With r2SCAN, we obtain for Co3Si [#194] a lattice mismatch strain on Si(111) (best symmetry-preserving match) of 9.5 %, a MCIA on the silicon (111) substrate for mismatch up to 2% of 231 Å², a lattice mismatch strain with Si(111) for the best simple match that retains symmetry of 21.6 % and an epitaxial strain on Si(111) (best simple match) of 5.1 %. With r2SCAN, we obtain for Heusler Co2MnSi [Fm-3m] a lattice mismatch strain on Si(111) (best symmetry-preserving match) of 2.5 %, a MCIA on the silicon (111) substrate for mismatch up to 2% of 167 Å², a lattice mismatch strain with Si(111) for the best simple match that retains symmetry of 2.5 % and an epitaxial strain on Si(111) (best simple match) of 2.5 %.